Simulation summary

## rock-salt BaO (space group Fm-3m)
r2SCAN results
εs: 59.3
experimental value: static permittivity 34 (298 K)